Crystal	Theory	Remark	Result
LiZn(110) (Fd3̄m)/MoGe₂(001) (Pnma) stack, fit 2	r²SCAN+rVV10	-	work of separation W_sep 2.61 J/m^2; shortest interatomic distance across the interface 2.51 Å; ΔΦ (LiZn relative to MoGe₂) -0.705 eV
MoP₂(010) (Cmc2₁)/Ca₄Sb₂O(001) (I4/mmm) stack	r²SCAN+rVV10	this method failed a lab check: work of separation	work of separation W_sep 0.833 J/m^2
RuGa₂(010) (Fddd)/GaN(100) (F4̄3m) stack	r²SCAN+rVV10	-	work of separation W_sep 3.38 J/m^2; shortest interatomic distance across the interface 1.97 Å; interface dipole barrier 1.64 eV
BaAg₅(0001) (P6/mmm)/Cu(111) (Fm3̄m) stack	r²SCAN+rVV10	-	work of separation W_sep 2.36 J/m^2; shortest interatomic distance across the interface 2.48 Å; ΔΦ (BaAg₅ relative to Cu) -0.778 eV
BP(111)B (F4̄3m)/InGaO₃(0001) (P6₃/mmc) stack, fit 2	r²SCAN+rVV10	-	work of separation W_sep 2.45 J/m^2; shortest interatomic distance across the interface 1.35 Å; interface dipole barrier 1.22 eV
Ag₂BaGeS₄(001) (I4̄2m)/SrSe(100) (Fm3̄m) stack	r²SCAN+rVV10	-	work of separation W_sep 0.415 J/m^2; shortest interatomic distance across the interface 2.92 Å; interface dipole barrier 0.642 eV
B₂O₃(011̄1) (P3₁21)/BaMgF₄(010) (Cmc2₁) stack	r²SCAN+rVV10	-	work of separation W_sep 0.469 J/m^2; shortest interatomic distance across the interface 1.51 Å; interface dipole barrier 0.987 eV
InAs(111)A (F4̄3m)/PbF₂(111) (Fm3̄m) stack, fit 3	r²SCAN+rVV10	-	work of separation W_sep 0.688 J/m^2; shortest interatomic distance across the interface 2.29 Å; interface dipole barrier 0.377 eV
SrTl(110) (Pm3̄m)/HfO₂(101̄) (P2₁/c) stack	r²SCAN+rVV10	this method failed a lab check: work of separation	work of separation W_sep 1.16 J/m^2
WB₂(0001) (P6₃/mmc)/Au(111) (Fm3̄m) stack	r²SCAN+rVV10	-	work of separation W_sep 4.33 J/m^2; shortest interatomic distance across the interface 2.82 Å; ΔΦ (WB₂ relative to Au) -0.296 eV
Pnma GeSe(100) on I222 Ag2BaSnSe4(001)	r²SCAN+rVV10	-	work of separation W_sep 0.285 J/m^2; shortest interatomic distance across the interface 3.09 Å; interface dipole barrier -0.123 eV
Pd₂Si(0001) (P6̄2m)/Nb₄AlC₃(0001) (P6₃/mmc) stack	r²SCAN+rVV10	-	work of separation W_sep 4.46 J/m^2; shortest interatomic distance across the interface 2.75 Å; ΔΦ (Pd₂Si relative to Nb₄AlC₃) 0.0475 eV